Computed values

Calculations on orthorhombic ordered Sc0.5Al0.5N (Pmc2_1, orthorhombic) with r2SCAN yield an elastic shear modulus of 57 GPa and a Young modulus of 152 GPa.
Calculations on monoclinic F7HfY (P2_1, monoclinic) with a fit to the RPA's screening (on r2SCAN's bands) yield an inverse screening length of 1.39 Å⁻¹.
Calculations on the (100) surface plane of monoclinic B2Pd5 (C2/c, monoclinic) with RPBE (remark: on (100), nearest to B, at a higher saddle than the lowest, with the bond at 1.26 Å) yield a RPBE energy of the O2 dissociation transition state relative to the gas-phase molecule and clean surface of 0.42 eV.
With r2SCAN, we obtain for Ba2Ge (Pnma) a net spin moment of 0.00 μB/atom.
Calculations on monoclinic Ba3Sb3Sc (P2_1/c, monoclinic) with r2SCAN+rVV10 yield a bulk modulus B of 31 GPa.
Calculations on Ag2CuPTe4 (I-4) with r2SCAN+rVV10 yield a density of 6.04 g cm⁻³, a ΔE vs. competing phases of 88 meV/atom and an energy of cohesion of 2.99 eV atom⁻¹.
Calculations on monoclinic Ba2O9P2V (C2/c, monoclinic) with r2SCAN+U yield a calculated Eg^dir of 2.32 eV and a calculated band gap with SOC of 2.30 eV.
With the study of doping limits (r2SCAN, against HSE06's band edges), we obtain for orthorhombic silicon triboride (Imma, orthorhombic) an n-type doping limit below the conduction band minimum of -0.41 eV and a p-type doping limit above the VBM of -0.09 eV.